According to r2SCAN, trigonal ZrPdF$_{6}$ [P$\bar{3}$1c] has a shear modulus of 20.8 GPa, a Young's modulus (Y) of 51.4 GPa, a Poisson's coefficient ν of 0.24, a calculated density of 4.45 g/cc, a bulk modulus of elasticity of 30.4 GPa and an elastic anisotropy (universal index) of 1.9.